{"compound": "AuK3O2", "space_group": "#72", "method": "HSE06", "remark": "without LO-TO splitting", "highest zone-center phonon [cm-1]": 503}
{"compound": "MoTiS3Se", "space_group": "#156", "method": "optPBE-vdW", "lowest optical phonon at the zone centre (negative if imaginary) [cm⁻¹]": 22.13}
{"compound": "CdZnMg2Se4", "space_group": "#82", "method": "PBEsol", "lowest optical phonon at the zone centre (negative if imaginary) [cm⁻¹]": 58.23, "mean electronic relative permittivity": 5.922, "long-wavelength refractive index (mean over directions)": 2.433, "birefringence (extraordinary less ordinary index)": 0.012}
{"compound": "AlAg2Au2", "space_group": "#139", "system": "in the Pd2Ag2Al lattice", "method": "r2SCAN", "resistivity from phonons at 300 K (in the basal plane) [μΩ cm]": 3.782, "resistivity from phonons at 300 K (along c) [μΩ cm]": 4.797, "electron-phonon coupling constant λ": 0.232, "electrons' mean free path at 300 K [nm]": 25.74}
{"compound": "tetragonal SrHfO3", "space_group": "I4/mcm", "system": "+2% biaxial strain in the (001) plane", "method": "PET-OMAD-S+D3(BJ) (machine-learned potential)", "energy relative to the unstrained cell [meV/atom]": 9.955, "mean in-plane stress, positive in tension [GPa]": 5.880}
{"compound": "GaAl2N2P", "space_group": "Cm", "system": "-1.2% biaxial strain in the (100) plane", "method": "MS0", "energy relative to the unstrained cell [meV/atom]": 3.743, "mean in-plane stress, positive in tension [GPa]": -3.579}
{"compound": "InAgMg2S4", "space_group": "#8", "method": "rMGGAC", "calculated smallest direct gap [eV]": 1.527}
{"compound": "AlGeSe", "space_group": "#166", "method": "PET-OMat-S+D3(BJ) (machine-learned potential)", "bulk modulus [GPa]": 35}
{"compound": "W3Te4", "space_group": "#176", "system": "uniaxial [1-100] strain of +1.5%", "method": "SOGGA", "volume [Å³/atom]": 23.0}
{"compound": "LiNa3Se2", "space_group": "#115", "method": "LDA", "formation energy [eV/atom]": -1.09}
{"compound": "Zr5HfN6", "space_group": "#123", "method": "LDA", "density of states within about 0.4 eV of the Fermi level [states/eV per atom]": 0.310}
{"compound": "YBa3", "space_group": "#123", "method": "HSE06", "remark": "doubtful", "mean Fermi velocity [10⁵ m/s]": 2.270}